At the HSE06 level, V9Mo in C2/m shows a D(E) averaged from about 0.4 eV below to about 0.4 eV above E_F of 1.064 states/eV per atom.
According to HSE06+D3(BJ), Ge substituting for Te in PtTe in R-3m (1 in 14) has a D(E) averaged from about 0.4 eV below to about 0.4 eV above E_F of 0.367 states/eV per atom.
At the r²SCAN level, InAg3 in I4/mmm (remark: doubtful: the k-mesh, or the interpolation on it, may be too coarse) shows a D(E) averaged from about 0.4 eV below to about 0.4 eV above E_F of 0.292 states/eV per atom.
According to HSE06, neutral Ca on the Pd site in Pd2Ca3As4 in C2/m (36-atom simulation cell) has a D(E) averaged from about 0.4 eV below to about 0.4 eV above E_F of 0.200 states/eV per atom.